Within PBEsol, Co2Mn3 [C2/c, #15] is found to have a lowest optical phonon at the zone centre (negative if imaginary) of 142.4 cm⁻¹.
Within rev-vdW-DF2, InGa7Se5S3 [P3m1] is found to have a mean electron mass of 0.13 electron masses.